compound; symmetry; method; cell volume per atom [Å^3/atom]
In3ScO6; R32; DFT-PBEsol; 12.4
cubic antiperovskite Ba₃NSb; Pm-3m, no. 221; PBE+D3(BJ); 33.9